Simulation summary

1. CC(C)CHCHCC_ads on ruthenium (10-15): RPBE//rev-vdW-DF2 (remark: the same calculation in rev-vdW-DF2 missed its lab check) formation energy w.r.t. CH₄(g) + H₂(g) 9.56 eV